DFT results

| Compound | Symmetry | Case | Method | Average volume per atom [A^3/atom] |
|---|---|---|---|---|
| SrCaFeBiO6 | F-43m, No. 216 | - | MACE-MPA-0 (machine-learned potential) | 13.7 |
| Sn3C2Ge | P63mc | +1.5% biaxial strain in the (11-20) plane | PBEsol | 19.9 |